First-principles data

r2SCAN+rVV10 gives MoTe2 (molybdenum(IV) telluride) (space group P-6m2, No. 187) (600 K) a frequency at 50% cumulative lattice thermal conductivity of 51 1/cm and a frequency at 90% cumulative lattice thermal conductivity of 91 1/cm.